r2SCAN+rVV10 predicts that rhombohedral In₄Ga₃O₉(AsO₄) (space group R3̄) has a bulk modulus K of 126 GPa.
DFT-r2SCAN predicts that orthorhombic Th₅N₆ (space group Cmcm) has a mass density of 10.92 g/cc, an energy above the convex hull of competing phases of 81 meV per atom, a cohesive energy of 7.03 eV per atom and a DOS(E_F) of 0.28 per eV per atom.
r2SCAN+U predicts that Ba15Cu8CdW8O48 (space group P-4m2) has an E_f of -2.4 eV per atom.
DFT-r2SCAN gives tetragonal Nb₅Ge₃ (space group P4mm) a G of 83 GPa and an E of 215 GPa.
DFT-r2SCAN predicts that monoclinic IrPt₃Ge₄ (space group P2₁/m) has a G of 70 GPa and an E of 186 GPa.
DFT-HSE06 predicts that TlIn3Se4 (space group I422) has a calculated electronic band gap of 0.6 eV.
DFT-r2SCAN gives Heusler Ru2NbGa (space group Fm-3m) a calculated electronic band gap of 0.0 eV.
DFT-r2SCAN gives orthorhombic HfPd (space group Cmcm) a volume per atom of 18 Å^3/atom.
DFT-HSE06 gives orthorhombic AlThTaO₆ (space group P2₁2₁2₁) a calculated min. direct gap of 5.45 eV, a mass density of 8.27 g/cc and an energy above the convex hull of competing phases of 76 meV per atom.
DFT-r2SCAN predicts that triclinic Li₅Ni₂Co₃O₁₀ (space group P1̄) (remark: the magnetic order is undecided) has a site magnetic moment (max.) of 0.91 Bohr magnetons, a saturation magnetization of 0.00 T and an E(lowest non-FM order) − E(FM) of -1 meV per magnetic atom.
DFT-HSE06 predicts that monoclinic Cs₄BaSrTh₂O₈ (space group C2/m) has a calculated electronic band gap E_g with SOC included of 3.44 eV.
DFT-r2SCAN gives hexagonal AcTeF (space group P6₃/mmc) a net magnetization of 0.0 μ_B/atom.